Computed values

At the HSE06 hybrid DFT level, Ir3Ga3P4 (Im-3m) shows a calculated Eg of 0.0 eV.

According to r2SCAN meta-GGA, CoNi2Ga2Ge (P2_12_12_1) has a largest atom-resolved magnetic moment of 0.81 Bohr magnetons, a magnetisation μ0M of 0.00 T, a magnitude of the spin polarisation of the Fermi-level density of states of 0.00 % and a lowest energy among non-FM spin configurations, referenced to FM of -19 meV per magnetic atom.

At the DFT (PBEsol) level, TiV4C (I4/mmm) shows a shear modulus of 53 GPa and a modulus of elasticity of 146 GPa.

According to Meep, on r2SCAN, ZrTa4N6 (P6_322) has an extinction ratio of the wire-grid polariser at a wavelength of 248 nm of 55.7 dB and a wire-grid polarizer transmittance at 248 nm of 41 %.